Computed values

SrCaCu4O6 (P21/m) | DFT-r2SCAN | isotropic shear modulus μ (Hill approximation) 24.01 GPa | VRH Young's modulus 63.75 GPa | Voigt-Reuss-Hill Poisson ratio ν<sub>VRH</sub> 0.328 | v<sub>L</sub> (polycrystal) 4.309 km/s | transverse wave speed c<sub>T</sub> in a polycrystalline solid 2.182 km/s
Pb<sub>3</sub>SnSe<sub>2</sub>Te<sub>2</sub> (#160) | PET-MAD-S 1.6 (machine-learned potential) | isotropic shear modulus μ (Hill approximation) 21.45 GPa | VRH Young's modulus 55.11 GPa | elastic constant C<sub>11</sub> 69.88 GPa | elastic constant C<sub>12</sub> 24.16 GPa | elastic constant C<sub>13</sub> 34.19 GPa | elastic constant C<sub>33</sub> 59.35 GPa
Sc<sub>2</sub>Zn (#139) | PET-OMat-S (machine-learned potential) | isotropic shear modulus μ (Hill approximation) 33.44 GPa | VRH Young's modulus 84.82 GPa | elastic constant C<sub>11</sub> 92.19 GPa | elastic constant C<sub>12</sub> 42.62 GPa | elastic constant C<sub>13</sub> 48.87 GPa | elastic constant C<sub>33</sub> 83.83 GPa
Ba<sub>2</sub>TiSTe<sub>2</sub>Se (#71) | PET-MAD-S 1.6 (machine-learned potential) | isotropic shear modulus μ (Hill approximation) 20.66 GPa | VRH Young's modulus 53.76 GPa | Voigt-Reuss-Hill Poisson ratio ν<sub>VRH</sub> 0.301 | v<sub>L</sub> (polycrystal) 3.691 km/s | transverse wave speed c<sub>T</sub> in a polycrystalline solid 1.968 km/s | θ<sub>D</sub>^el 209.2 K
Pb<sub>8</sub>Si<sub>7</sub>C (#160) | PET-OMat-S (machine-learned potential) | isotropic shear modulus μ (Hill approximation) 15.50 GPa | VRH Young's modulus 41.59 GPa | elastic constant C<sub>11</sub> 65.06 GPa | elastic constant C<sub>12</sub> 27.61 GPa | elastic constant C<sub>13</sub> 34.50 GPa | elastic constant C<sub>33</sub> 72.99 GPa
MgHfYAg (#99) | PET-MAD-S 1.6 (machine-learned potential) | isotropic shear modulus μ (Hill approximation) 30.06 GPa | VRH Young's modulus 76.51 GPa | elastic constant C<sub>11</sub> 88.67 GPa | elastic constant C<sub>12</sub> 29.53 GPa | elastic constant C<sub>13</sub> 48.17 GPa | elastic constant C<sub>33</sub> 75.76 GPa
Mg<sub>2</sub>AgAu<sub>3</sub>Cd<sub>10</sub> (#8) | PET-MAD-S 1.6 (machine-learned potential) | isotropic shear modulus μ (Hill approximation) 24.12 GPa | VRH Young's modulus 64.62 GPa | Voigt-Reuss-Hill Poisson ratio ν<sub>VRH</sub> 0.340 | v<sub>L</sub> (polycrystal) 3.215 km/s | transverse wave speed c<sub>T</sub> in a polycrystalline solid 1.584 km/s | θ<sub>D</sub>^el 194.4 K
MgAl<sub>2</sub>Nb<sub>6</sub>C<sub>3</sub> (#9) | PET-MAD-S 1.6 (machine-learned potential) | isotropic shear modulus μ (Hill approximation) 97.62 GPa | VRH Young's modulus 242.6 GPa | frequency of the highest optical mode at Γ in the computed cell 648.9 cm⁻¹ | ΔE relative to the Cm ordered structure (67% unlike pairs) 0.022 meV per atom | Voigt-Reuss-Hill Poisson ratio ν<sub>VRH</sub> 0.242 | v<sub>L</sub> (polycrystal) 6.784 km/s